Computed values

We ran r2SCAN+rVV10 on tetragonal Bi4Y5Se in I4/m and found that its Bader partial charge averaged over Y sites is 1.71 e, its Bader partial charge averaged over Bi sites is -1.75 e and its Bader partial charge averaged over Se sites is -1.55 e.

When monoclinic PaTl5Te5 in C2/m is calculated with r2SCAN+rVV10, the Bader partial charge averaged over Tl sites is 0.43 e, the Bader partial charge averaged over Pa sites is 1.87 e and the Bader partial charge averaged over Te sites is -0.81 e.

We ran r2SCAN on aragonite-type PbCO3 and found that its Bader partial charge averaged over Pb sites is 1.55 e, its Bader partial charge averaged over C sites is 2.32 e and its Bader partial charge averaged over O sites is -1.29 e.

When rhombohedral Zn15Mg2Sr2 in R-3m is calculated with r2SCAN, the Bader partial charge averaged over Sr sites is 1.29 e, the Bader partial charge averaged over Mg sites is 1.49 e and the Bader partial charge averaged over Zn sites is -0.37 e.

We ran r2SCAN on monoclinic Cu4Ni3Fe in C2/m and found that its Bader partial charge averaged over Fe sites is 0.41 e, its Bader partial charge averaged over Ni sites is -0.12 e and its Bader partial charge averaged over Cu sites is -0.01 e.

When tetragonal Zn5AuAg4 in P4/mmm is calculated with r2SCAN, the Bader partial charge averaged over Ag sites is -0.29 e, the Bader partial charge averaged over Au sites is -0.69 e and the Bader partial charge averaged over Zn sites is 0.37 e.

We ran r2SCAN+rVV10 on monoclinic La4GeAs2S in P2/m and found that its Bader partial charge averaged over La sites is 1.63 e, its Bader partial charge averaged over Ge sites is -1.73 e, its Bader partial charge averaged over As sites is -1.68 e and its Bader partial charge averaged over S sites is -1.43 e.

When tetragonal AlZn4Ag5 in P4/mmm is calculated with r2SCAN, the Bader partial charge averaged over Ag sites is -0.48 e, the Bader partial charge averaged over Zn sites is 0.30 e and the Bader partial charge averaged over Al sites is 1.19 e.

We ran r2SCAN on tetragonal Sn3Zn4Ba2Ge in P-4m2 and found that its Bader partial charge averaged over Ba sites is 1.25 e, its Bader partial charge averaged over Zn sites is -0.05 e, its Bader partial charge averaged over Sn sites is -0.57 e and its Bader partial charge averaged over Ge sites is -0.58 e.

We ran r2SCAN+rVV10 on trigonal AgTlTeCl6 in P312 and found that its Bader partial charge averaged over Tl sites is 0.79 e, its Bader partial charge averaged over Ag sites is 0.64 e, its Bader partial charge averaged over Te sites is 1.84 e and its Bader partial charge averaged over Cl sites is -0.54 e.

We ran r2SCAN on tetragonal Sn4GaIn10 in I4/m and found that its Bader partial charge averaged over In sites is 0.18 e, its Bader partial charge averaged over Ga sites is -0.35 e and its Bader partial charge averaged over Sn sites is -0.36 e.

We ran r2SCAN on tetragonal Pd9Fe2Cr in P4/mmm and found that its Bader partial charge averaged over Cr sites is 1.00 e, its Bader partial charge averaged over Fe sites is 0.85 e and its Bader partial charge averaged over Pd sites is -0.30 e.

We ran r2SCAN+U on Ba2CuFe2F14 in C2/c and found that its Bader partial charge averaged over Ba sites is 1.78 e, its Bader partial charge averaged over Cu sites is 1.74 e, its Bader partial charge averaged over Fe sites is 2.18 e and its Bader partial charge averaged over F sites is -0.69 e.

When tetragonal Pt4TiY2Si3 in P-4m2 is calculated with r2SCAN, the Bader partial charge averaged over Y sites is 1.81 e, the Bader partial charge averaged over Ti sites is 1.46 e, the Bader partial charge averaged over Pt sites is -1.74 e and the Bader partial charge averaged over Si sites is 0.63 e.

When monoclinic BiBaBS4 in C2/m is calculated with r2SCAN, the Bader partial charge averaged over Ba sites is 1.56 e, the Bader partial charge averaged over Bi sites is 1.28 e, the Bader partial charge averaged over B sites is 1.80 e and the Bader partial charge averaged over S sites is -1.16 e.

We ran r2SCAN on Mn3RhAs4 in P2/m and found that its Bader partial charge averaged over Mn sites is 0.91 e, its Bader partial charge averaged over Rh sites is -0.11 e and its Bader partial charge averaged over As sites is -0.66 e.

We ran r2SCAN+rVV10 on triclinic C24H24B2O6 in P-1 and found that its Bader partial charge averaged over C sites is 0.09 e, its Bader partial charge averaged over H sites is 0.04 e, its Bader partial charge averaged over B sites is 2.25 e and its Bader partial charge averaged over O sites is -1.30 e.

When Hf2TaAl in P4/mmm is calculated with r2SCAN, the Bader partial charge averaged over Hf sites is 0.82 e, the Bader partial charge averaged over Ta sites is -0.83 e and the Bader partial charge averaged over Al sites is -0.82 e.

We ran r2SCAN on elpasolite InKRb2F6 and found that its Bader partial charge averaged over Rb sites is 0.92 e, its Bader partial charge averaged over K sites is 0.88 e, its Bader partial charge averaged over In sites is 2.17 e and its Bader partial charge averaged over F sites is -0.82 e.

When tetragonal Al3Ru4Zr in P4/mmm is calculated with r2SCAN, the Bader partial charge averaged over Zr sites is 1.59 e, the Bader partial charge averaged over Ru sites is -1.80 e and the Bader partial charge averaged over Al sites is 1.87 e.

We ran r2SCAN+rVV10 on cubic Rb2HgC4N4 and found that its Bader partial charge averaged over Rb sites is 0.90 e, its Bader partial charge averaged over Hg sites is 0.79 e, its Bader partial charge averaged over C sites is 0.84 e and its Bader partial charge averaged over N sites is -1.48 e.

We ran r2SCAN on Mg2ZrFe9 in R-3m and found that its Bader partial charge averaged over Mg sites is 1.56 e, its Bader partial charge averaged over Zr sites is 1.59 e and its Bader partial charge averaged over Fe sites is -0.52 e.

We ran r2SCAN+U on Co3CrO8 in Cc and found that its Bader partial charge averaged over Co sites is 1.68 e, its Bader partial charge averaged over Cr sites is 2.09 e and its Bader partial charge averaged over O sites is -0.89 e.

We ran r2SCAN on cubic PtNi4Sc in F-43m and found that its Bader partial charge averaged over Sc sites is 1.65 e, its Bader partial charge averaged over Ni sites is -0.18 e and its Bader partial charge averaged over Pt sites is -0.93 e.

When hexagonal Zn4Mg6La in P-6m2 is calculated with r2SCAN, the Bader partial charge averaged over La sites is 1.25 e, the Bader partial charge averaged over Mg sites is 1.38 e and the Bader partial charge averaged over Zn sites is -2.38 e.

When LaZn10Al2 in Fmmm is calculated with r2SCAN, the Bader partial charge averaged over La sites is 1.35 e, the Bader partial charge averaged over Zn sites is -0.25 e and the Bader partial charge averaged over Al sites is 0.59 e.

When Ag12Ga3Sn in P4/mmm is calculated with r2SCAN, the Bader partial charge averaged over Ag sites is -0.08 e, the Bader partial charge averaged over Ga sites is 0.25 e and the Bader partial charge averaged over Sn sites is 0.26 e.

We ran r2SCAN+rVV10 on orthorhombic GdFe(CN)6·4H2O in Cmcm and found that its Bader partial charge averaged over Gd sites is 2.31 e, its Bader partial charge averaged over Fe sites is 1.22 e, its Bader partial charge averaged over C sites is 0.88 e, its Bader partial charge averaged over O sites is -1.24 e, its Bader partial charge averaged over N sites is -1.48 e and its Bader partial charge averaged over H sites is 0.63 e.

When orthorhombic Ru2MgGe in Cmcm is calculated with r2SCAN, the Bader partial charge averaged over Mg sites is 1.59 e, the Bader partial charge averaged over Ru sites is -0.84 e and the Bader partial charge averaged over Ge sites is 0.09 e.

We ran r2SCAN on CaPd2In2 in P4/nmm and found that its Bader partial charge averaged over Ca sites is 1.47 e, its Bader partial charge averaged over Pd sites is -0.98 e and its Bader partial charge averaged over In sites is 0.24 e.

We ran r2SCAN on cubic Ti3Sb in Pm-3n and found that its Bader partial charge averaged over Ti sites is 0.60 e and its Bader partial charge averaged over Sb sites is -1.80 e.

When trigonal SnLi2F6 in P-31m is calculated with r2SCAN, the Bader partial charge averaged over Li sites is 0.92 e, the Bader partial charge averaged over Sn sites is 2.86 e and the Bader partial charge averaged over F sites is -0.78 e.